Simulation summary

Within transition-state theory on r2SCAN+rVV10, the reaction [C3H9O3Si]* + MoCl5 → Cl* + [C3H9O3Si]MoCl4* at a full inhibitor layer of trimethoxy(propyl)silane (bound by Si(nPr)(OMe)3 → SiC6H15O3* + ½ H2; 1.4 per nm²), less one molecule per cell, on pristine Co(0001) (10 Pa gas pressure, 1.47 nm² cell) (remark: not checked against measurements; a higher saddle may lie on the way; an upper limit; its electronic state is in doubt; other bonds change too; with estimated vibrations) is found to have a log10 of the site-normalised net rate (s⁻¹) at 250 °C, parallel reactions not considered of 4.1, a log10 of the site-normalised net rate (s⁻¹) at 400 °C, parallel reactions not considered of 4.1 and a log10 of the site-normalised net rate (s⁻¹) at 550 °C, parallel reactions not considered of 4.0.
The reaction [C3H2N2]H* + Ru(EtCp)2 → [C3H2N2]Ru(EtCp)* + EtCpH (Ru(EtCp)2 = bis(ethylcyclopentadienyl)ruthenium) at a full inhibitor layer of imidazole (bound by imidazole → C3H3N2* + ½ H2; 6.1 per nm²) on bare Cu(111) (1.48 nm² cell, gas at 10 Pa) was studied in transition-state theory on rev-vdW-DF2//r2SCAN+rVV10 (remark: not checked against measurements; from a constrained structure, not a true saddle; the final products' energy is unknown; with estimated vibrations), where its log10 of the site-normalised net rate (s⁻¹) at 150 °C, parallel reactions not considered equals -52.8, its log10 of the site-normalised net rate (s⁻¹) at 250 °C, parallel reactions not considered equals -42.9 and its log10 of the site-normalised net rate (s⁻¹) at 350 °C, parallel reactions not considered equals -36.0.
The reaction 4 PC8H18O3* → P2C16H34O5* + PC8H19O3* + PC8H17O3* + H2O* at a full inhibitor layer of octylphosphonic acid (bound by OctPO3H2 → PC8H18O3* + ½ H2; 5.0 per nm²) on TiN (100), bare (slab cell with a surface area of 1.78 nm²) was studied in transition-state theory on rev-vdW-DF2//r2SCAN+rVV10 (remark: r2SCAN+rVV10 missed its lab check on layers' densities and losses; a higher saddle may lie on the way; faster ways of decomposing weren't searched; other bonds change too; the product can fall back, so it assumes a further step that takes 1 s; the products may lie far above their lowest places; the saddle may be that of another motion; with estimated vibrations), where its log10 of the site-normalised net rate (s⁻¹) at 150 °C, parallel reactions not considered equals -13.9, its log10 of the site-normalised net rate (s⁻¹) at 250 °C, parallel reactions not considered equals -11.2, its log10 of the site-normalised net rate (s⁻¹) at 350 °C, parallel reactions not considered equals -9.4 and its log10 of the site-normalised net rate (s⁻¹) at 450 °C, parallel reactions not considered equals -8.2.
The reaction O-H* + MoCl5 → O-MoCl4* + HCl at a full inhibitor layer of trimethoxy(phenyl)silane (bound by SiPh(OMe)3 + H* → SiC8H11O2* + CH4O; 1.8 per nm²), less one molecule per cell, on amorphous Al2O3 with 7.2 OH per nm² (1.11 nm² cell, gas at 10 Pa) was studied in transition-state theory on optB88-vdW//r2SCAN+rVV10 (remark: not checked against measurements; one patch of a glass that a learned potential made; the slab has a lower form; with estimated vibrations), where its log10 of the site-normalised net rate (s⁻¹) at 250 °C, parallel reactions not considered equals 4.1, its log10 of the site-normalised net rate (s⁻¹) at 400 °C, parallel reactions not considered equals 4.1 and its log10 of the site-normalised net rate (s⁻¹) at 550 °C, parallel reactions not considered equals 4.0.
Within transition-state theory on optB88-vdW//r2SCAN+rVV10, the reaction AlMe2(OiPr) → AlMe(OiPr)* + Me* (AlMe2(OiPr) = isopropoxodimethylaluminium) at a full inhibitor layer of butanethiol (bound by BuSH → C4H9S* + ½ H2; 6.1 per nm²) on pristine W(110) (10 Pa gas pressure, 1.48 nm² cell) (remark: not checked against measurements; a higher saddle may lie on the way; from a constrained structure, not a true saddle; the inhibitors move aside, over an unknown barrier; the product can fall back, so it assumes a further step that takes 1 s; with estimated vibrations) is found to have a log10 of the site-normalised net rate (s⁻¹) at 150 °C, parallel reactions not considered of -52.0, a log10 of the site-normalised net rate (s⁻¹) at 250 °C, parallel reactions not considered of -45.1 and a log10 of the site-normalised net rate (s⁻¹) at 350 °C, parallel reactions not considered of -40.4.
Within transition-state theory on optB88-vdW//r2SCAN+rVV10, the reaction Ru(tmm)(CO)3 → Ru(tmm)(CO)3* (between the inhibitors; Ru(tmm)(CO)3 = tricarbonyl(trimethylenemethane)ruthenium) at a full inhibitor layer of pyridine (bound by pyridine → C5H4N* + ½ H2; 4.2 per nm²), less one molecule per cell, on pristine Pt(111) (10 Pa gas pressure, 1.67 nm² cell) (remark: not checked against measurements; from a constrained structure, not a true saddle; the inhibitors move aside, over an unknown barrier; the top may be a constrained point on the way into the layer; with estimated vibrations) is found to have a log10 of the site-normalised net rate (s⁻¹) at 150 °C, parallel reactions not considered of -8.0, a log10 of the site-normalised net rate (s⁻¹) at 250 °C, parallel reactions not considered of -6.8 and a log10 of the site-normalised net rate (s⁻¹) at 350 °C, parallel reactions not considered of -5.9.
The reaction O-H* + MoO2Cl2 → O-MoO2Cl* + HCl at a full inhibitor layer of 3-hexyne (bound by hexyne + H* → C6H11*; 2.5 per nm²), less one molecule per cell, on amorphous HfO2 with 6.7 OH per nm² (1.19 nm² cell, gas at 10 Pa) was studied in transition-state theory on rev-vdW-DF2//r2SCAN+rVV10 (remark: not checked against measurements; from a constrained structure, not a true saddle; one patch of a glass that a learned potential made; with estimated vibrations), where its log10 of the site-normalised net rate (s⁻¹) at 250 °C, parallel reactions not considered equals 4.2, its log10 of the site-normalised net rate (s⁻¹) at 400 °C, parallel reactions not considered equals 4.1 and its log10 of the site-normalised net rate (s⁻¹) at 550 °C, parallel reactions not considered equals 3.7.
The reaction O-[C3H9Si]* + Ru(EtCp)2 → O-Ru(EtCp)* + [C3H9Si]EtCp (Ru(EtCp)2 = bis(ethylcyclopentadienyl)ruthenium) at a full inhibitor layer of (dimethylamino)trimethylsilane (bound by SiMe3(NMe2) + H* → SiC3H9* + C2H7N; 2.8 per nm²), less one molecule per cell, on native oxide of Co metal (wurtzite CoO(0001) model, 5.7 bridging OH groups per nm²) (10 Pa gas pressure, 1.40 nm² cell) was studied in transition-state theory on r2SCAN+rVV10 (remark: not checked against measurements; a higher saddle may lie on the way; from a constrained structure, not a true saddle; with estimated vibrations), where its log10 of the site-normalised net rate (s⁻¹) at 150 °C, parallel reactions not considered equals -39.8, its log10 of the site-normalised net rate (s⁻¹) at 250 °C, parallel reactions not considered equals -32.5 and its log10 of the site-normalised net rate (s⁻¹) at 350 °C, parallel reactions not considered equals -27.6.
Within transition-state theory on HSE06-D3(BJ)//r2SCAN+rVV10, the reaction Ru(cymene)(chd·H)* + H2 → RuH(cymene)* + chd·H2 on Si(100)-(2×1), with one H on each dimer atom, carrying the product of Si-H* + Ru(cymene)(chd) → Si-Ru(cymene)(chd·H)* (1.18 nm² cell, gas at 10 Pa) (remark: not checked against measurements; a lower path may exist; the precursor's own reaction is doubtful; the saddle may be that of another motion) is found to have a log10 of the site-normalised net rate (s⁻¹) at 150 °C, parallel reactions not considered of -7.0, a log10 of the site-normalised net rate (s⁻¹) at 250 °C, parallel reactions not considered of -4.7, a log10 of the site-normalised net rate (s⁻¹) at 350 °C, parallel reactions not considered of -3.1 and a log10 of the site-normalised net rate (s⁻¹) at 450 °C, parallel reactions not considered of -1.9.
The reaction C2H5O* → C2H5* + O* at a full inhibitor layer of ethanol (bound by EtOH → C2H5O* + ½ H2; 5.9 per nm²) on pristine Mo(110) (slab cell with a surface area of 1.54 nm²) was studied in transition-state theory on rev-vdW-DF2//r2SCAN+rVV10 (remark: r2SCAN+rVV10 missed its lab check on layers' densities and losses; the loss may only thin the layer; the product can fall back, so it assumes a further step that takes 1 s; the products may lie far above their lowest places; the reference surface relaxed to a lower form; the top and products are at different molecules of the layer; with estimated vibrations), where its log10 of the site-normalised net rate (s⁻¹) at 150 °C, parallel reactions not considered equals 4.3, its log10 of the site-normalised net rate (s⁻¹) at 250 °C, parallel reactions not considered equals 6.1, its log10 of the site-normalised net rate (s⁻¹) at 350 °C, parallel reactions not considered equals 6.2 and its log10 of the site-normalised net rate (s⁻¹) at 450 °C, parallel reactions not considered equals 5.4.
Within transition-state theory on r2SCAN+rVV10, the reaction Ta(NMe2)5 → Ta(NMe2)4* + NMe2* (Ta(NMe2)5 = pentakis(dimethylamido)tantalum) at a full inhibitor layer of bis(dimethylamino)dimethylsilane (bound by SiMe2(NMe2)2 → SiC6H17N2* + ½ H2; 1.9 per nm²), less one molecule per cell, on pristine Ru(0001) (10 Pa gas pressure, 1.57 nm² cell) (remark: not checked against measurements; from a constrained structure, not a true saddle; the inhibitors move aside, over an unknown barrier; the top may be a constrained point on the way into the layer; with estimated vibrations) is found to have a log10 of the site-normalised net rate (s⁻¹) at 150 °C, parallel reactions not considered of -9.3, a log10 of the site-normalised net rate (s⁻¹) at 250 °C, parallel reactions not considered of -8.8 and a log10 of the site-normalised net rate (s⁻¹) at 350 °C, parallel reactions not considered of -8.6.
The reaction O-H* + AlHMe2 → O-AlHMe* + CH4 (AlHMe2 = hydridodimethylaluminium) at a full inhibitor layer of (dimethylamino)trimethylsilane (bound by SiMe3(NMe2) + H* → SiC3H9* + C2H7N; 2.8 per nm²), less one molecule per cell, on amorphous SiO2 surface bearing 4.1 OH groups per nm² (10 Pa gas pressure, 1.45 nm² cell) was studied in transition-state theory on optB88-vdW//r2SCAN+rVV10 (remark: not checked against measurements; one patch of a glass that a learned potential made; the slab has a lower form; with estimated vibrations), where its log10 of the site-normalised net rate (s⁻¹) at 150 °C, parallel reactions not considered equals 2.3, its log10 of the site-normalised net rate (s⁻¹) at 250 °C, parallel reactions not considered equals 1.5 and its log10 of the site-normalised net rate (s⁻¹) at 350 °C, parallel reactions not considered equals 1.1.
Within transition-state theory on optB88-vdW//r2SCAN+rVV10, the reaction O-[C3H9Si]* + TiCl4 → O-TiCl3* + [C3H9Si]Cl at a full inhibitor layer of (dimethylamino)trimethylsilane (bound by SiMe3(NMe2) + H* → SiC3H9* + C2H7N; 3.4 per nm²) on amorphous TiO2 with 4.1 OH per nm² (1.46 nm² cell, gas at 10 Pa) (remark: not checked against measurements; one patch of a glass that a learned potential made; with estimated vibrations) is found to have a log10 of the site-normalised net rate (s⁻¹) at 150 °C, parallel reactions not considered of -6.0, a log10 of the site-normalised net rate (s⁻¹) at 250 °C, parallel reactions not considered of -5.1 and a log10 of the site-normalised net rate (s⁻¹) at 350 °C, parallel reactions not considered of -4.5.
The reaction O-[C3H9Si]* + MoCl5 → O-MoCl4* + [C3H9Si]Cl at a full inhibitor layer of (dimethylamino)trimethylsilane (bound by SiMe3(NMe2) + H* → SiC3H9* + C2H7N; 3.3 per nm²), less one molecule per cell, on OH/H-terminated Si0.5Ge0.5(100) (Si-OH and Ge-H on every dimer, alternating from side to side along the row) (10 Pa gas pressure, 1.22 nm² cell) was studied in transition-state theory on r2SCAN+rVV10 (remark: not checked against measurements; an electron may have moved between the precursor and the surface; one random arrangement of the alloy; with estimated vibrations), where its log10 of the site-normalised net rate (s⁻¹) at 250 °C, parallel reactions not considered equals -13.3, its log10 of the site-normalised net rate (s⁻¹) at 400 °C, parallel reactions not considered equals -10.5 and its log10 of the site-normalised net rate (s⁻¹) at 550 °C, parallel reactions not considered equals -8.7.
Within transition-state theory on optB88-vdW//r2SCAN+rVV10, the reaction Ru(EtCp)2 → C14H17Ru* + H* (by C-H scission; Ru(EtCp)2 = bis(ethylcyclopentadienyl)ruthenium) at a full inhibitor layer of (dimethylamino)trimethylsilane (bound by SiMe3(NMe2) → SiC5H14N* + ½ H2; 2.0 per nm²), less one molecule per cell, on pristine Rh(111) (10 Pa gas pressure, 0.99 nm² cell) (remark: not checked against measurements; assumes that the H is carried off; crowded by its periodic images; its electronic state is in doubt; r2SCAN+rVV10's magnetism here may be an artefact; with estimated vibrations) is found to have a log10 of the site-normalised net rate (s⁻¹) at 150 °C, parallel reactions not considered of 3.9, a log10 of the site-normalised net rate (s⁻¹) at 250 °C, parallel reactions not considered of 3.1 and a log10 of the site-normalised net rate (s⁻¹) at 350 °C, parallel reactions not considered of 2.4.
The reaction Mo(cht)(CO)2* + H2 → MoH(CO)2(cht·H)* on β-Si3N4(0001) with 6.0 OH and 6.0 NH per nm², carrying the product of Mo(cht)(CO)3 → Mo(cht)(CO)2* + CO (10 Pa gas pressure, 1.50 nm² cell) was studied in transition-state theory on r2SCAN+rVV10 (remark: not checked against measurements; an approximate top, which may be no true saddle; the precursor's own reaction is doubtful; the product can fall back, so it assumes a further step that takes 1 s; the slab has a lower form; with estimated vibrations), where its log10 of the site-normalised net rate (s⁻¹) at 150 °C, parallel reactions not considered equals -22.4, its log10 of the site-normalised net rate (s⁻¹) at 250 °C, parallel reactions not considered equals -20.3, its log10 of the site-normalised net rate (s⁻¹) at 350 °C, parallel reactions not considered equals -18.8 and its log10 of the site-normalised net rate (s⁻¹) at 450 °C, parallel reactions not considered equals -17.8.